Calculated properties

tetragonal barium ferroniobate (Ba2FeNbO6) in P4/mmm, Ta_{Nb}, 1 out of 4 / PBEsol+DMFT (remark: not the ground state) / largest long-lived d-shell local moment in the paramagnetic state: 4.607 μ_B / highest instantaneous on-site magnetic moment of the d electrons: 4.649 μ_B
LiVF4 in Cmmm / PBEsol+DMFT / largest long-lived d-shell local moment in the paramagnetic state: 1.966 μ_B / highest instantaneous on-site magnetic moment of the d electrons: 2.085 μ_B
monoclinic TaCoTe2 in P2_1/c, free-standing 2D crystal, 1-layer-thick film / PBEsol+DMFT / largest long-lived d-shell local moment in the paramagnetic state: 0.198 μ_B / highest instantaneous on-site magnetic moment of the d electrons: 1.419 μ_B
tetragonal Ag2AuVS4 in I-42m, neutral v_{Au}, 32-atom host supercell / PBEsol+DMFT / largest long-lived d-shell local moment in the paramagnetic state: 0.000 μ_B / highest instantaneous on-site magnetic moment of the d electrons: 1.763 μ_B
tetragonal NiRhAgCu3 in I4/mmm / PBEsol+DMFT / largest long-lived d-shell local moment in the paramagnetic state: 0.449 μ_B / highest instantaneous on-site magnetic moment of the d electrons: 1.146 μ_B / quasiparticle mass renormalisation: 1.627
trigonal Co3AuSn2 (10-10) surface in P-3m1, 7.5 Å thick / PBEsol+DMFT / largest long-lived d-shell local moment in the paramagnetic state: 1.372 μ_B / highest instantaneous on-site magnetic moment of the d electrons: 1.785 μ_B / quasiparticle mass renormalisation: 3.486
cubic Pt7Sn in Fm-3m, Ni_{Pt} (next to 12 Pt), 1 out of 28 / PBEsol+DMFT / largest long-lived d-shell local moment in the paramagnetic state: 0.535 μ_B / highest instantaneous on-site magnetic moment of the d electrons: 1.062 μ_B
CrGa2Sb2 in Ibam / PBEsol+DMFT / largest long-lived d-shell local moment in the paramagnetic state: 2.180 μ_B / highest instantaneous on-site magnetic moment of the d electrons: 2.776 μ_B
monoclinic ScMnF5 in C2/c / PBEsol+DMFT / largest long-lived d-shell local moment in the paramagnetic state: 4.914 μ_B / highest instantaneous on-site magnetic moment of the d electrons: 4.923 μ_B
tetragonal HfNbAg (001) surface in P4/nmm, 9.6 Å thick / PBEsol+DMFT / largest long-lived d-shell local moment in the paramagnetic state: 0.654 μ_B / highest instantaneous on-site magnetic moment of the d electrons: 1.958 μ_B / quasiparticle mass renormalisation: 1.352
trigonal ordered Ta0.5Nb0.5WCo6 in P3m1, neutral V_{W} (site 2 of 2), 48-atom host supercell / PBEsol+DMFT / largest long-lived d-shell local moment in the paramagnetic state: 0.501 μ_B / highest instantaneous on-site magnetic moment of the d electrons: 1.735 μ_B
triclinic Fe3Al2Si3 in P-1, W_{Fe} (8-fold site), 1 out of 12 / PBEsol+DMFT / largest long-lived d-shell local moment in the paramagnetic state: 0.281 μ_B / highest instantaneous on-site magnetic moment of the d electrons: 1.658 μ_B
monoclinic KCr3S5 in C2/m / PBEsol+DMFT (remark: not the ground state) / largest long-lived d-shell local moment in the paramagnetic state: 3.103 μ_B / highest instantaneous on-site magnetic moment of the d electrons: 3.315 μ_B
VIrAl2 in Fm-3m, (110) surface, 4.3 Å film / PBEsol+DMFT / largest long-lived d-shell local moment in the paramagnetic state: 1.519 μ_B / highest instantaneous on-site magnetic moment of the d electrons: 2.366 μ_B / quasiparticle mass renormalisation: 2.059
MoNiAs in P-62m, (10-10) surface, 5.2 Å film / PBEsol+DMFT / largest long-lived d-shell local moment in the paramagnetic state: 0.445 μ_B / highest instantaneous on-site magnetic moment of the d electrons: 1.882 μ_B / quasiparticle mass renormalisation: 1.333
Mn2Rh3Sb in P-3m1, (10-10) surface, 3.8 Å film / PBEsol+DMFT / largest long-lived d-shell local moment in the paramagnetic state: 4.123 μ_B / highest instantaneous on-site magnetic moment of the d electrons: 4.197 μ_B
hexagonal Mn4AlSnC2 in P-6m2 / PBEsol+DMFT (remark: not the ground state) / largest long-lived d-shell local moment in the paramagnetic state: 1.809 μ_B / highest instantaneous on-site magnetic moment of the d electrons: 2.556 μ_B
ordered ScTa0.5Nb0.5Ge, thin film exposing the (001) face, thickness t ≈ 15 Å / PBEsol+DMFT / largest long-lived d-shell local moment in the paramagnetic state: 0.071 μ_B / highest instantaneous on-site magnetic moment of the d electrons: 1.698 μ_B / quasiparticle mass renormalisation: 1.018
triclinic Rb6Ag3Cr3SeCl17 in P1 / PBEsol+DMFT / largest long-lived d-shell local moment in the paramagnetic state: 3.128 μ_B / highest instantaneous on-site magnetic moment of the d electrons: 3.288 μ_B
Fe4Co2PtNi in P4/mmm / PBEsol+DMFT / largest long-lived d-shell local moment in the paramagnetic state: 2.006 μ_B / highest instantaneous on-site magnetic moment of the d electrons: 2.481 μ_B
NiAgCu2 in R3m / PBEsol+DMFT / largest long-lived d-shell local moment in the paramagnetic state: 0.316 μ_B / highest instantaneous on-site magnetic moment of the d electrons: 1.013 μ_B / quasiparticle mass renormalisation: 1.958
rhombohedral Zr4V3N7 in R3m / PBEsol+DMFT / largest long-lived d-shell local moment in the paramagnetic state: 1.846 μ_B / highest instantaneous on-site magnetic moment of the d electrons: 2.384 μ_B
β-chromium heminitride in P-31m, As_{N} (site 1 of 2), As doping level: 11.1% / PBEsol+DMFT / largest long-lived d-shell local moment in the paramagnetic state: 0.399 μ_B / highest instantaneous on-site magnetic moment of the d electrons: 2.055 μ_B
tetragonal CaNiAsN (100) surface in P4/nmm, 7.3 Å thick / PBEsol+DMFT / largest long-lived d-shell local moment in the paramagnetic state: 0.019 μ_B / highest instantaneous on-site magnetic moment of the d electrons: 0.736 μ_B / quasiparticle mass renormalisation: 1.027
monoclinic ZrV2Te6 in C2/m / PBEsol+DMFT / largest long-lived d-shell local moment in the paramagnetic state: 1.499 μ_B / highest instantaneous on-site magnetic moment of the d electrons: 2.289 μ_B / quasiparticle mass renormalisation: 2.534
TiCo2NiSi2 in Pmn21, (100) surface, 3.6 Å film / PBEsol+DMFT / largest long-lived d-shell local moment in the paramagnetic state: 0.127 μ_B / highest instantaneous on-site magnetic moment of the d electrons: 1.595 μ_B
orthorhombic WMoIrAg (001) surface in Pmma, 9.8 Å thick / PBEsol+DMFT / largest long-lived d-shell local moment in the paramagnetic state: 0.572 μ_B / highest instantaneous on-site magnetic moment of the d electrons: 1.964 μ_B / quasiparticle mass renormalisation: 1.281
tetragonal MgV2O4 in I4_1/amd, Zn_{V}, 1 out of 8 / PBEsol+DMFT / largest long-lived d-shell local moment in the paramagnetic state: 1.808 μ_B / highest instantaneous on-site magnetic moment of the d electrons: 2.087 μ_B
tetragonal Mn2Al in I4/mmm, Mg_{Mn}, 1 out of 18 / PBEsol+DMFT / largest long-lived d-shell local moment in the paramagnetic state: 0.581 μ_B / highest instantaneous on-site magnetic moment of the d electrons: 2.054 μ_B
tetragonal WRu3 in I4/mmm / PBEsol+DMFT / largest long-lived d-shell local moment in the paramagnetic state: 0.112 μ_B / highest instantaneous on-site magnetic moment of the d electrons: 1.558 μ_B / quasiparticle mass renormalisation: 1.157
tetragonal PtNi5Ga2 in I4/mmm / PBEsol+DMFT / largest long-lived d-shell local moment in the paramagnetic state: 0.207 μ_B / highest instantaneous on-site magnetic moment of the d electrons: 1.017 μ_B
NbCo2 in Fd-3m, Fe substituting for Nb, 1 in 8 / PBEsol+DMFT / largest long-lived d-shell local moment in the paramagnetic state: 1.564 μ_B / highest instantaneous on-site magnetic moment of the d electrons: 2.243 μ_B